Calculated properties

1. bare TiN(100), reaction [C5H7O2]* + Ru(EtCp)(dmpd) → dmpd* + [C5H7O2]Ru(EtCp)* (Ru(EtCp)(dmpd) = (2,4-dimethylpentadienyl)(ethylcyclopentadienyl)ruthenium) at a full inhibitor layer of acetylacetone (enol) (bound by Hacac → C5H7O2* + ½ H2; 3.4 per nm²), 1.78 nm² cell: optB88-vdW//r2SCAN+rVV10 (remark: not checked against measurements; from a constrained structure, not a true saddle) ΔE_TS (vs. separated reactants) 5.79 eV
2. amorphous Al2O3 surface bearing 7.2 OH groups per nm², reaction O-H* + SiCl4 → O-SiCl3* + HCl, 1.11 nm² cell: HSE06-D3(BJ)//r2SCAN+rVV10 (remark: r2SCAN+rVV10 missed its lab check on barriers; a higher saddle may lie on the way; one patch of a glass that a learned potential made; other bonds change too; the slab has a lower form) ΔE_TS (vs. separated reactants) -0.85 eV
3. amorphous SiO2 surface bearing 4.1 OH groups per nm², reaction Mo(CO)6 → Mo(CO)5* + CO at a full inhibitor layer of trimethoxy(phenyl)silane (bound by SiPh(OMe)3 + H* → SiC8H11O2* + CH4O; 2.1 per nm²), 1.45 nm² cell: r2SCAN+rVV10 (remark: not checked against measurements; from a constrained structure, not a true saddle; one patch of a glass that a learned potential made; the slab has a lower form) ΔE_TS (vs. separated reactants) 1.15 eV, activation barrier from the adsorbed state 1.78 eV, transition-state energy difference between the inhibited and uninhibited surfaces (inhibited − uninhibited, each at its best site) 0.78 eV
4. clean W(110), reaction Ta(NtBu)(NMe2)3 → Ta(NtBu)(NMe2)2* + NMe2* (Ta(NtBu)(NMe2)3 = (tert-butylimido)tris(dimethylamido)tantalum) at a full inhibitor layer of butanethiol (bound by BuSH → C4H9* + S* + ½ H2; 2.7 per nm²), less one molecule per cell,, 1.48 nm² cell: rev-vdW-DF2//r2SCAN+rVV10 (remark: not checked against measurements; a higher saddle may lie on the way; the inhibitors move aside, over an unknown barrier) ΔE_TS (vs. separated reactants) -0.64 eV, activation barrier from the adsorbed state 0.13 eV, transition-state energy difference between the inhibited and uninhibited surfaces (inhibited − uninhibited, each at its best site) 3.08 eV
5. bare Ru(0001), reaction [CH3S]* + HfCp(NMe2)3 → NMe2* + [CH3S]Hf(C5H5)(NMe2)2 (HfCp(NMe2)3 = (cyclopentadienyl)tris(dimethylamido)hafnium) at a full inhibitor layer of methanethiol (bound by MeSH → CH3S* + ½ H2; 6.3 per nm²), less one molecule per cell,, 1.57 nm² cell: optB88-vdW//r2SCAN+rVV10 (remark: not checked against measurements; an unconfirmed saddle) ΔE_TS (vs. separated reactants) 1.62 eV, activation barrier from the adsorbed state 2.50 eV
6. clean Cu(111), reaction MoCl5 → MoCl5* (between the inhibitors) at a full inhibitor layer of butanethiol (bound by BuSH → C4H9S* + ½ H2; 6.1 per nm²), less one molecule per cell,, 1.48 nm² cell: r2SCAN+rVV10 (remark: not checked against measurements; the top may be a constrained point on the way into the layer) ΔE_TS (vs. separated reactants) -1.52 eV
7. amorphous Si3N4 with 4.3 NH2 and 4.3 NH per nm², reaction Mo(CO)6 → MoC6O6(NH2)* (in which the surface's Si-N bond parts, with what it took from the surface in brackets) at a full inhibitor layer of butyltrihydroxysilane (bound by Si(nBu)(OH)3 + NH2* → SiC4H11O3* + NH3; 3.4 per nm²), 1.16 nm² cell: rev-vdW-DF2//r2SCAN+rVV10 (remark: not checked against measurements; from a constrained structure, not a true saddle; its edge-sharing tetrahedra may be unusually reactive; one patch of a glass that a learned potential made; the slab has a lower form) ΔE_TS (vs. separated reactants) 4.03 eV, activation barrier from the adsorbed state 4.45 eV, transition-state energy difference between the inhibited and uninhibited surfaces (inhibited − uninhibited, each at its best site) 2.99 eV
8. amorphous WO3 with 4.1 OH/nm² (model of the native oxide on W), reaction O-H* + MoO2Cl2 → O-MoO2Cl* + HCl at a full inhibitor layer of (dimethylamino)trimethylsilane (bound by SiMe3(NMe2) + H* → SiC3H9* + C2H7N; 2.7 per nm²), less one molecule per cell,, 1.46 nm² cell: HSE06-D3(BJ)//r2SCAN+rVV10 (remark: not checked against measurements; one patch of a glass that a learned potential made) ΔE_TS (vs. separated reactants) 0.71 eV, activation barrier from the adsorbed state 1.60 eV, transition-state energy difference between the inhibited and uninhibited surfaces (inhibited − uninhibited, each at its best site) 1.03 eV, reaction energy to the adsorbed products, relative to the separated reactants 0.26 eV, overall reaction energy, separated reactants to separated products 0.60 eV
9. clean Mo(110), reaction Mo(PhEt)2 → C16H19Mo* + H* (by C-H scission; Mo(PhEt)2 = bis(ethylbenzene)molybdenum) at a full inhibitor layer of butanal (bound by butanal → C4H7O* + ½ H2; 5.9 per nm²), 1.54 nm² cell: optB88-vdW//r2SCAN+rVV10 (remark: not checked against measurements; an unconfirmed saddle) ΔE_TS (vs. separated reactants) 2.34 eV, activation barrier from the adsorbed state 3.21 eV, transition-state energy difference between the inhibited and uninhibited surfaces (inhibited − uninhibited, each at its best site) 5.20 eV
10. amorphous HfO2 surface bearing 6.7 OH groups per nm², reaction Hf(NMe2)4 → HfC8H24N4(H)* (in which the surface's O-H bond parts, with what it took from the surface in brackets; Hf(NMe2)4 = tetrakis(dimethylamido)hafnium) at a full inhibitor layer of butylamine (bound by BuNH2 + OH* → C4H10N* + H2O; 4.2 per nm²), less one molecule per cell,, 1.19 nm² cell: HSE06-D3(BJ)//r2SCAN+rVV10 (remark: not checked against measurements; one patch of a glass that a learned potential made; the top may be a constrained point on the way into the layer) ΔE_TS (vs. separated reactants) -0.14 eV, transition-state energy difference between the inhibited and uninhibited surfaces (inhibited − uninhibited, each at its best site) 2.34 eV